DFT results

formula; space group; system; method; remark; calculated E_g with the two halves rigidly pulled apart by 0.15 Å [eV]; calculated E_g with the two halves rigidly pulled apart by 0.3 Å [eV]; calculated E_g with the two halves rigidly pulled apart by 0.45 Å [eV]; calculated E_g with the two halves rigidly pulled apart by 0.6 Å [eV]; calculated E_g with the two halves rigidly pulled apart by 0.8 Å [eV]; calculated E_g with the two halves rigidly pulled apart by 1.05 Å [eV]
Si; Fd-3m; cleavage along the (111) plane, fracture between adjacent planes of atoms initially 2.36 Å apart; DFT-r2SCAN; on a k-mesh that may miss the band edges; 0.90; 0.88; 0.85; 0.79; 0.70; 0.53